Computed values

formula	space group	system	functional	remark	result
an isolated pair of neutral Ne and Cd atoms	-	lowest electronic state found	scalar-relativistic r2SCAN	-	energy spacing of the two most stable electronic configurations identified at an interatomic distance of 1.1 Å 0.08 eV
ZnInGaO4	R3m	Pt on Zn's site	HSE06	-	E<sub>ZPL</sub> (electron capture, initial charge +2) 1.81 eV; d<sub>FC</sub> (electron capture, initial charge state +2) 1.05 eV; mean phonon energy ħω for electron capture at q = +2 65 meV; lower limit on the Huang–Rhys factor for electron capture by a center of charge +2 16.1; classical barrier for electron capture by multiphonon emission at a center of charge +2 0.14 eV; peak emission energy E<sub>em</sub> for electron capture at charge +2 (if radiative) 0.76 eV
bare W(110) slab	-	reaction Ru(tmm)(CO)3 → C7H5O3Ru* + H* (by C-H scission; Ru(tmm)(CO)3 = tricarbonyl(trimethylenemethane)ruthenium) at a full inhibitor layer of acetic acid (bound by AcOH → C2H3O2* + ½ H2; 7.4 per nm²), less one molecule per cell,, 1.48 nm² cell	r2SCAN+rVV10	-	C–H distance between the reacting atoms in the transition state 1.69 Å; H–W distance between the reacting atoms in the transition state 2.22 Å; C–W distance between the reacting atoms in the transition state 2.16 Å
V_O near the a-SiO<sub>2</sub>/a-InGaZnO<sub>4</sub> interface, model 2	-	6.4 Å into the amorphous InGaZnO4 from interface 2, total charge 0, reaction: the O vacancy + H2 → 2 H on its cations	r2SCAN + harmonic transition-state theory	one path at one site in one model; only H's modes are counted; no tunnelling; not checked against measurements	k<sub>H</sub>/k<sub>D</sub> for the reverse reaction at 125 °C 2.6; k<sub>H</sub>/k<sub>D</sub> for the reverse reaction at 400 °C 1.8
gas-phase bond fission of SnF<sub>2</sub>(NH<sub>2</sub>) yielding SnF(NH<sub>2</sub>) + F	-	-	CCSD(T)//ωB97X-D3(BJ)	not checked against measurements	BDE at 0 K 2.90 eV
one Sr atom on free-standing monolayer 1H-WS2 with one W vacancy	-	at the transition state for passing through	r2SCAN+rVV10	-	distance from the sheet's mid-plane 1.91 Å; q<sub>Bader</sub>(Sr) 1.49 e; Hirshfeld moment on Sr 0.00 Bohr magnetons; spin moment of the whole cell (N↑ − N↓) 0 Bohr magnetons; shortest strontium–sulfur distance 2.59 Å; shortest strontium–tungsten distance 3.75 Å
Hacac adsorbed on Rh(111)	-	Hacac: acetylacetone (enol)	r2SCAN+rVV10//rev-vdW-DF2	the same calculation in rev-vdW-DF2 missed its lab check; the slab's lower magnetic state isn't used	E<sub>ad</sub> (negative = bound) -2.06 eV; ΔE<sub>form</sub> with CH<sub>4</sub>, H<sub>2</sub>O and H<sub>2</sub> gases as the energy reference 3.96 eV
wurtzite AlN	P63mc	interstitial Al, charge +1	r2SCAN	-	mean Bader charge per atom for 3 N atoms lying 2.9 Å from the defect center -2.39 e; mean Bader charge per atom for 2 N atoms lying 3.5 Å from the defect center -2.40 e; Bader effective charge of an individual Al atom at a distance of 3.5 Å from the defect center 2.40 e; mean Bader charge per atom for 2 Al atoms lying 3.9 Å from the defect center 2.40 e
BH<sub>2</sub>F adsorbate on Mo(110)	-	-	detailed balance with unit sticking on rev-vdW-DF2	this method missed its lab check on binding energies	log10 k<sub>des</sub>(200 °C) in s⁻¹ -4.6; log10 k<sub>des</sub>(300 °C) in s⁻¹ -0.9; log10 k<sub>des</sub>(400 °C) in s⁻¹ 1.7
a-Ga-Zn-O (cation ratio Ga:Zn = 1:5)	-	O atom (bonded to 4 Zn; 3.08 Å from the defect) at an O vacancy holding two H (charge 0; as two H on metals; the missing O was bonded to 4 Zn; nearest metals Zn at 1.7 Å, Zn at 1.8 Å, Zn at 2.8 Å, Zn at 2.9 Å and Zn at 3.7 Å)	r2SCAN	such values missed their lab check; a learned potential made the glass	¹⁷O quadrupole coupling C_Q (eQV_zz/h) -1.97 MHz; η<sub>Q</sub> 0.71
dangling bond of a carbon antisite (top-layer silicon site, bonded to three carbon atoms) near the polar-face 4H-SiC–SiO<sub>2</sub> interface of model 4	-	0.9 Å into the 4H-SiC from interface 1, the Si face, (0001), of 4H-SiC against SiO2, total charge 0, reaction: C-H → bare C + H in a nearby bond	HSE06 + transition-state theory with a kT/h prefactor	one path at one site in one model; the products have a lower arrangement; this method missed its lab check	log10(k<sub>rev</sub>/s⁻¹) with zero-point energy correction at 125 °C 0.5; log10(k<sub>rev</sub>/s⁻¹) with zero-point energy correction at 400 °C 5.8
the gas-phase ion-pair formation e⁻ + TaEtCl → TaCl⁻ + C2H5⁺ + e⁻	-	-	CCSD(T)//ωB97X-D3(BJ)	not checked against measurements; a ground state's spin is unsure; spin-contaminated	reaction threshold energy from thermochemistry at 0 K 10.08 eV